| formula | symmetry | case | functional | remark | result |
|---|---|---|---|---|---|
| the reaction SiHCl3* → SiCl3* + H* on Si-terminated ZrSi2(021) (axes c < a < b) | - | - | rev-vdW-DF2 | not checked against measurements | reaction energy (each species adsorbed separately) -1.28 eV |
| sulfur at the coincidence-lattice interface of iridium (111) with the nitrogen-terminated (0001) face of WC-type TaN | - | solute at its lowest-energy site, one per 1.02 nm², with TaN strained 2.7% and 2.7% to fit a 16:13 surface-cell match at 13.9° rotation | r2SCAN meta-GGA | an idealized interface, with no sites tried inside the TaN | shortest S-N distance from the solute 1.75 Å; shortest S-Ir distance from the solute 2.31 Å; Bader charge of the S solute 0.19 e; Voronoi volume of the S solute 17.0 Å³ |
| ZrF4 bulk phase | C2/c | etch reaction ZrF4(s) + 2 N2H4(g) → ZrF4(N2H4)2(g) | r²SCAN+rVV10 | - | overall reaction energy per atom removed 0.35 eV |
| hexagonal lanthanum oxide | P-3m1, no. 164 | substitutional Co impurity at the La site (CoLa), charge +1, spin 5/2, about C3v symmetry, nucleus: Co with 4 O at 1.79 to 1.84 Å, part of the defect and with the most spin | r²SCAN on HSE06 geometries | not checked against measurements | quadrupole coupling eQVzz/h of ⁵⁹Co 72.8 MHz |
| (101) surface of α-cristobalite SiO2 with 4.9 Q³ silanols/nm² | - | band of the O-H stretch of hydrogen-bonded OH bonded to Si (the lower in wavenumber of 2 such; one mode per cell) at the reacting site after the step O-H* + SiMe3(NC4H8) → O-SiMe2(NC4H8)* + CH4, A_cell = 1.6 nm² | r²SCAN+rVV10 | the product may have lower forms | mean length of the stretching bonds 1.039 Å; Cartesian force constant between the bond's two atoms (along the bond) 20.9 eV/Å²; hydrogen-bond length from H to N 1.58 Å |
| gas-phase abstraction Co(Me-amd)2 + CH3 → Co(CH3NC(CH2)NCH3)(Me-amd) + CH4 | - | Me-amd: N,N'-dimethylacetamidinate | r²SCAN-D4//ωB97X-D3(BJ) | the same calculation in ωB97M-V missed its lab check on activation energies | activation enthalpy at 298 K (from separated reactants, quintet path) 27.7 kJ/mol |
| zirconium carbide (ZrC) | Fm-3m, no. 225 | B bound to the Zr vacancy, B in 4-fold C coordination, displaced host C, vacancy-formation cost included, B sourced from B2H6 → H2 release, removed Zr to elemental Zr | r²SCAN+rVV10 on rescaled r²SCAN geometries | not checked against measurements | solution energy (without zero-point energy) 6.74 eV; solution energy (with zero-point energy from r2SCAN) 6.38 eV |
| gaseous TiH | - | name: titanium monohydride | ωB97M-V//ωB97X-D3(BJ) | - | adiabatic electron affinity 0.67 eV |
| Ni(CH2CHCH)_ads → Ni_ads + CH2CHCH_ads step on the Al-terminated Ni2Al3(10-11) surface | - | - | RPBE//rev-vdW-DF2 | - | activation barrier from the adsorbed reactant 0.53 eV |
| bimolecular gas-phase insertion step SiF2 + ScBr3 → Sc(SiBrF2)Br2 | - | - | PW6B95-D3(BJ) on a saddle from the learned potential OrbMol-v2 | not checked against measurements; DFT didn't confirm this saddle | transition-state electronic energy relative to the separated reactants (singlet path, step 2 of 2) -89.6 kJ/mol |
| sphalerite zinc telluride | - | Al-Al pair (AlZn–AlZn), charge 0, Cs symmetry, local vibrational mode: the 5th highest of 5, shared by the defect's Al and Al | r2SCAN meta-GGA | - | share of the mode's kinetic energy (on the other of the defect's two Al) 0.48; share of the mode's kinetic energy (on one of the defect's two Al) 0.20; share of the mode's kinetic energy (on a Te 2.73 Å from the defect's Al) 0.08; share of the mode's kinetic energy (on a Te 2.66 Å from the defect's Al, the higher in share of 2 such) 0.02; share of the mode's kinetic energy (on a Te 2.66 Å from the defect's Al, the lower in share of 2 such) 0.02; angle of the motion from a ⟨100⟩ direction (for the other of the defect's two Al) 6 degrees |
| clean monoclinic ZrO2(-111) | - | ordered monolayer of the sulfonic acid C6H6O3S (R-SO3H → RSO3* + H*, R = phenyl, H* on a surface anion), surface density 4.51 molecules per nm², 2 in each cell | BEEF-vdW on rev-vdW-DF2 geometries | this kind of calculation missed its lab check; such changes were mostly too negative | change in work function on coating (the step in the vacuum level, with no band bending) -1.25 eV |